DFT results

* (010) Al₅Co₆Nb surface in Cmmm, 18.3 Å thick film: GGA-PBEsol work function φ 4.96 eV